Ba2SbVO6 (P4/mmm), spins ferromagnetic; LDA+U; net spin moment: 0.17 Bohr magnetons per atom
ordered Sn$_{0.5}$Si$_{0.5}$O$_2$ (P2), (100)-plane biaxial strain: -2.4%; DFT-PBEsol; conduction-band effective mass: 0.43 m0
Al1 Bi3 O6 (Imm2); MACE-MPA-0 (machine-learned potential); cell volume per atom: 15.0 Å^3/atom
Al2 As2 Ga3 Sb3 (Imm2), +5.4% [001]/[010] shear strain; DFT-PBEsol; total energy per atom referenced to zero strain: 10.17 meV per atom; shear stress σ$_s$: 2.280 GPa